compound & space group & theory & ΔE$_{f}$ [eV per atom] \\
\hline
Ba4In2P & I4/mmm & DFT-r2SCAN & -0.69 \\
C$_{9}$H$_{13}$ClCuN$_{2}$O$_{3}$ & P2$_{1}$ & r2SCAN+rVV10 & -0.34 \\